Crystal & Symmetry & System & expt. & Method & Remark & Result \\
\hline
In8WSSe6 & P3m1 & - & - & DFT-LDA & - & DOS within ~0.4 eV of EF 0.261 states/eV per atom \\
Al13Os4 & C2/m & +2.4% shear strain between [001] and [010] & - & GGA-PBEsol & - & DOS within ~0.4 eV of EF 0.250 states/eV per atom; strain energy 2.560 meV per atom; τ_shear 2.249 GPa \\
HfTi3Si4 & P2_1/m & biaxially strained by +3% in the (001) plane & - & WC & - & DOS within ~0.4 eV of EF 0.441 states/eV per atom \\
Sc5Al2P7 & C2/m & biaxially strained by -1% in the (010) plane & - & vdW-DF-cx & - & DOS within ~0.4 eV of EF 0.162 states/eV per atom; strain energy 2.853 meV per atom; mean in-plane stress σ∥ (positive = tensile) -2.622 GPa \\
WMoN2 & P-6m2 & (0001) biaxial strain, ε∥ = +2.4%, ε⊥ = 0 & - & GGA-PBEsol & - & DOS within ~0.4 eV of EF 0.469 states/eV per atom; strain energy 28.26 meV per atom; mean in-plane stress σ∥ (positive = tensile) 19.07 GPa \\
Na2PF & P3 & -0.75% uniaxial strain along [0001] & - & GGA-PBEsol & - & DOS within ~0.4 eV of EF 0.393 states/eV per atom; strain energy 0.168 meV per atom; uniaxial stress (tension positive) -0.301 GPa \\
Mo5B6 & Cmmm & biaxially strained by +1% in the (010) plane & - & GGA-PBEsol & - & DOS within ~0.4 eV of EF 0.411 states/eV per atom; strain energy 3.716 meV per atom; mean in-plane stress σ∥ (positive = tensile) 5.945 GPa \\
V2Al5 & P4/mbm & +0.5% uniaxial strain along [100] & - & DFT-LDA & - & DOS within ~0.4 eV of EF 0.609 states/eV per atom \\
Li4Pd3AuPb4 & C222 & - & - & r²SCAN & - & DOS within ~0.4 eV of EF 0.303 states/eV per atom \\
Re2Mo2S7Se & P3m1 & - & - & PBE+D3(BJ) & - & DOS within ~0.4 eV of EF 0.436 states/eV per atom \\
Ta3W3C4 & P3m1 & - & - & DFT-LDA & - & DOS within ~0.4 eV of EF 0.419 states/eV per atom \\
nickel oxide (NiO) & P4/nmm & - & - & r²SCAN & - & DOS within ~0.4 eV of EF 0.654 states/eV per atom \\
Ba3TaTi2O9 & P4/mmm & +3.38% [100]/[001] shear strain & - & r²SCAN & doubtful & DOS within ~0.4 eV of EF 0.192 states/eV per atom \\
SrHfMn2Ga10 & Pmmm & - & - & DFT-LDA & - & DOS within ~0.4 eV of EF 0.602 states/eV per atom \\
TiSiGeNbO8 & I-4m2 & - & - & r²SCAN & - & DOS within ~0.4 eV of EF 0.178 states/eV per atom; spin polarisation in the vicinity of the Fermi level 83.26 %; highest spin moment of any atom 0.758 Bohr magnetons \\
Nb4S3Se5 & P3m1 & biaxially strained by +1.5% in the (0001) plane & - & r²SCAN & doubtful: the average over energy may be far from the value at the Fermi level itself, and can even change the other way & DOS within ~0.4 eV of EF 0.698 states/eV per atom \\
AlB6N4Sb3 & Cm & - & - & GGA-PBEsol & - & DOS within ~0.4 eV of EF 0.165 states/eV per atom \\
W3NbS8 & P-6m2 & +1.5% biaxial strain in the (0001) plane & - & LDA+SOC & doubtful & DOS within ~0.4 eV of EF 0.190 states/eV per atom \\
Th2P2SeS & P2_1/m & under an applied pressure of 3 GPa & - & SCAN & - & DOS within ~0.4 eV of EF 0.234 states/eV per atom \\
NbW3S5Se3 & Pm & +0.75% biaxial strain in the (001) plane & - & GFN1-xTB (tight binding) & - & DOS within ~0.4 eV of EF 0.365 states/eV per atom \\
La3Ru8B6 & Fmmm & +3.6% [100]/[001] shear strain & - & GGA-PBE & - & DOS within ~0.4 eV of EF 0.695 states/eV per atom; strain energy 4.070 meV per atom; τ_shear 2.687 GPa \\
La4Mn3FeSi4 & Pmm2 & (001) biaxial strain, ε∥ = +3%, ε⊥ = 0 & - & WC & doubtful & DOS within ~0.4 eV of EF 0.935 states/eV per atom; spin polarisation in the vicinity of the Fermi level -36.99 %; highest spin moment of any atom 1.938 Bohr magnetons \\
La7Co3 & P63mc & - & - & optB86b-vdW & - & DOS within ~0.4 eV of EF 1.147 states/eV per atom \\
HfWTi2O8 & C222 & +3% biaxial strain in the (001) plane & - & revPBE & - & DOS within ~0.4 eV of EF 0.446 states/eV per atom; spin polarisation in the vicinity of the Fermi level 71.26 %; highest spin moment of any atom 0.711 Bohr magnetons \\
Ru2CoNiSi8 & R3m & - & - & r²SCAN & - & DOS within ~0.4 eV of EF 0.318 states/eV per atom \\
TaNbC2 & P-6 & - & - & RPBE & - & DOS within ~0.4 eV of EF 0.536 states/eV per atom \\
Cd6S3Se2Te & P4/mmm & - & - & DFT-LDA & doubtful & DOS within ~0.4 eV of EF 0.191 states/eV per atom \\
W2NCl8 & P-1 & - & - & rev-vdW-DF2 & doubtful & DOS within ~0.4 eV of EF 0.422 states/eV per atom \\
WCr2B3 & Amm2 & - & - & PBE+rVV10L & - & DOS within ~0.4 eV of EF 0.630 states/eV per atom \\
TaW3S8 & Cm & biaxially strained by -2% in the (100) plane & - & GGA-PBE & doubtful & DOS within ~0.4 eV of EF 0.241 states/eV per atom \\
TaNbP2 & Pmc2_1 & - & - & rev-vdW-DF2 & - & DOS within ~0.4 eV of EF 0.234 states/eV per atom \\
IrFe2Pt & P4/mmm & - & FePt0.5Ir0.5 (alloy): ordered moment 3 μB (powder, for Fe, neutron diffraction) & GGA-PBE & - & DOS within ~0.4 eV of EF 0.813 states/eV per atom; highest spin moment of any atom 2.782 Bohr magnetons \\